First-principles data

InGaZnO₄ (amorphous, low density, 5.24 g/cm³), H atom (of a hydroxyl; nearest O at 0.967 and 2.72 Å; its O has In at 2.14 Å (which has 6 O), In at 2.17 Å (5 O)) at interstitial H (charge +1; as a hydroxyl; nearest metals In at 2.6 Å, In at 2.7 Å, Ga at 3.0 Å, Ga at 3.1 Å and Zn at 3.1 Å)
functional: LAK on r²SCAN geometries
remark: such values missed their lab check, which had only other elements; a learned potential made the glass
quadrupole coupling C_Q of ²H: 0.304 MHz
field-gradient asymmetry η: 0.01